Within DFT-PBEsol, Ga₄BPAs₄ (Imm2, orthorhombic) (remark: doubtful: the gap is so narrow that the bands may be inverted) is found to have an effective mass of electrons of 0.20 m0.

elemental bromine (Pbcm, orthorhombic) was studied in SCAN+rVV10 (remark: doubtful), where its effective mass of electrons equals 1.35 m0.

C7H8N4Te (P21) (-1% biaxial strain in the (010) plane) was studied in r2SCAN+D3(BJ) (remark: doubtful), where its effective mass of electrons equals 4.27 m0.

LiY₂RuO₆ (P2₁/c, monoclinic) (on the lattice of LiLa2RuO6) was studied in DFT-PBEsol (remark: doubtful), where its effective mass of electrons equals 1.79 m0.